Within DD-PBE0 on HSE06 geometries, the Na_Mg–V_Mg center in rocksalt MgO (charge -1, spin 1, about C2v symmetry, nucleus: Mg with 6 O at 2.04 to 2.15 Å, 2.15 Å from the atom with the most spin, mean of 4 alike) is found to have a magnesium-25 quadrupole coupling constant eQV_zz/h of 4.80 MHz and a net spin within the atom's Voronoi cell of -0.005 electrons.